Computed values

With r2SCAN, we obtain for orthorhombic SrTaO₃ (space group Pnma) a reflectance (λ = 450 nm) of 6 %, a reflectance (λ = 550 nm) of 16 %, a reflectance (λ = 633 nm) of 81 % and a reflectance (λ = 650 nm) of 84 %.